Computed values

According to TASK, oxygen vacancy (V_O) close to the interface between amorphous Al2O3 and amorphous InGaZnO4 (depth in a-Al2O3 = 1.4 Å, relative to interface 2) (remark: one site in one model; shallow levels aren't counted; a nearby site is lower; a lower state of another sort isn't counted; a lower structure may be missing) has a thermodynamically stable charge state for all Fermi levels in the gap of amorphous InGaZnO4 of 2 e. According to r²SCAN, interstitial-type H defect near the boundary of non-crystalline SiO2 on non-crystalline InGaZnO4 (on the a-InGaZnO4 side, 1.9 Å from interface 2, bonds: 1 O at charge +1, 1 Zn at charge -1) (remark: one site in one model; shallow levels aren't counted) has a thermodynamically stable charge state for all Fermi levels in the gap of amorphous InGaZnO4 of 1 e.